Calculated properties

When gaseous Ru(dmae) (name: (2-dimethylaminoethoxo)ruthenium) is calculated with CCSD(T)//ωB97X-D3(BJ) (remark: not checked against measurements; not a one-electron transition, so may not be a spectrum's first strong band), the anion VDE is 0.77 eV.

We ran CCSD(T)//ωB97X-D3(BJ) on gaseous AlCl3(thf) (name: trichloro(tetrahydrofuran)aluminium) (remark: not checked against measurements; the ion is at best metastable) and found that its vertical photodetachment energy of the anion (loosely associated fragments) is 2.85 eV.

We ran B2GP-PLYP-D3(BJ)//ωB97X-D3(BJ) on gaseous Ni(PH3) (name: (phosphine)nickel) (remark: not checked against measurements) and found that its vertical photodetachment energy of the anion (loosely associated fragments) is 1.09 eV.

When gaseous Co(CO)2(NO)(NCMe) (name: (acetonitrile)dicarbonyl(nitrosyl)cobalt) is calculated with ωB97M-V//ωB97X-D3(BJ) (remark: not checked against measurements; spin-contaminated), the vertical photodetachment energy of the anion (loosely associated fragments) is 2.40 eV.